crystal; space group; system; functional; result
CaO; Fm-3m, #225; in shear on (111) along [11-2], other stresses relaxed; RPBE; "shear force per unit deformed area at 1.4% shear strain 0.91 GPa; shear force per unit deformed area at 3.5% shear strain 2.29 GPa; shear force per unit deformed area at 7% shear strain 4.61 GPa; shear force per unit deformed area at 10.5% shear strain 6.85 GPa; shear force per unit deformed area at 14% shear strain 8.93 GPa; shear force per unit deformed area at 17.5% shear strain 10.8 GPa"
AlCo; Pm-3m, #221; in shear on (001) along [100], other stresses relaxed; RPBE; "shear force per unit deformed area at 21% shear strain 22.6 GPa; shear force per unit deformed area at 24.5% shear strain 23.9 GPa; shear force per unit deformed area at 28% shear strain 24.4 GPa; shear force per unit deformed area at 31.5% shear strain 23.6 GPa"
InP; F-43m; ordered alloy with Cd on 1 of 8 In sites, neutral In7CdP8 cell of symmetry F-43m, in shear on (111) along [11-2], other stresses relaxed; DFT (PBEsol); "shear force per unit deformed area at 21% shear strain 2.98 GPa; shear force per unit deformed area at 24.5% shear strain 3.26 GPa; shear force per unit deformed area at 28% shear strain 3.47 GPa; shear force per unit deformed area at 31.5% shear strain 3.62 GPa; shear force per unit deformed area at 35% shear strain 3.71 GPa; shear force per unit deformed area at 38.5% shear strain 3.71 GPa"
AlN; F-43m, #216; in shear on (111) along [11-2], other stresses relaxed; RPBE; "shear force per unit deformed area at 21% shear strain 9.56 GPa; shear force per unit deformed area at 24.5% shear strain 10.3 GPa; shear force per unit deformed area at 28% shear strain 11.0 GPa; shear force per unit deformed area at 31.5% shear strain 11.6 GPa; shear force per unit deformed area at 35% shear strain 12.1 GPa; shear force per unit deformed area at 36.8% shear strain 12.1 GPa"
Cu6Sn5; C2/c; η′-phase structure, axes b < c < a, β = 98°, in shear on (110) along [-110], other stresses relaxed; DFT (r2SCAN); "shear force per unit deformed area at 19.2% shear strain 6.27 GPa; shear force per unit deformed area at 21% shear strain 6.20 GPa; shear force per unit deformed area at 24.5% shear strain 3.33 GPa"
SiC; F-43m, #216; in shear on (001) along [100], other stresses relaxed; DFT (PBEsol); "shear force per unit deformed area at 1.4% shear strain 3.41 GPa; shear force per unit deformed area at 3.5% shear strain 8.50 GPa; shear force per unit deformed area at 7% shear strain 16.9 GPa; shear force per unit deformed area at 10.5% shear strain 25.0 GPa; shear force per unit deformed area at 14% shear strain 32.5 GPa; shear force per unit deformed area at 17.5% shear strain 38.9 GPa"
AlV2C; P63/mmc, #194; MAX-phase structure, in shear on (10-10) along [-12-10], other stresses relaxed; DFT (PBEsol); "shear force per unit deformed area at 21% shear strain 23.6 GPa; shear force per unit deformed area at 24.5% shear strain 24.9 GPa; shear force per unit deformed area at 28% shear strain 24.2 GPa"
AlMo3; Pm-3n, #223; Cr3Si-type structure, in shear on (001) along [010], other stresses relaxed; DFT (PBEsol); "shear force per unit deformed area at 21% shear strain 20.0 GPa; shear force per unit deformed area at 24.5% shear strain 21.9 GPa; shear force per unit deformed area at 28% shear strain 23.2 GPa; shear force per unit deformed area at 31.5% shear strain 23.8 GPa; shear force per unit deformed area at 35% shear strain 23.6 GPa; shear force per unit deformed area at 38.5% shear strain 23.0 GPa"